Simulation summary

interstitial H near the interface of SiO2 on relaxed Si0.25Ge0.75(001), 1.5 Å from interface 2 in a-SiO2, bonded to 1 O for q = +1 and to 1 Si for q = -1 by HSE06 (remark: one site in one model; the H stays a proton, with its electrons on the stack's own atoms; its depth differs with its charge; this method missed its lab check) => defect transition level (0/-1) above E_V of Si0.25Ge0.75 0.61 eV, (0/-1) charge transition level below the CBM of Si0.25Ge0.75 0.22 eV, 0/-1 CTL referenced to the VBM of amorphous SiO2 4.99 eV, E_c − E(0/-1), amorphous SiO2 2.48 eV